First-principles data

Within PBEsol, VRuCo2 [P4/mmm] is found to have a volume of 11.4 Å³/atom.

Within MS0, Nb6As5P [P-62m] is found to have a calculated band gap of 0.00 eV.